DFT results

## β-silicon nitride, arsenic on the nitrogen site, charge state +2, arsenic relaxed from the 6h nitrogen site to an interstitial-like position next to the vacancy
HSE06 hybrid DFT results
d(As–Si) for the nearest Si atom among the neighbours of As and of its original site: 2.30 angstrom
As–Si stretching force constant for the nearest Si among the neighbors of As and of its initial site: 12.2 eV/Å²
As–Si distance for the 2nd nearest Si atom among the neighbors of As and of its initial site: 2.34 angstrom
As–Si bond-stretching force constant k (2nd closest Si among the neighbours of As and of its original site): 9.1 eV/Å²
d(As–N) for the nearest N atom among the neighbours of As and of its original site: 2.38 angstrom
As–N stretching force constant for the nearest N among the neighbors of As and of its initial site: -1.4 eV/Å²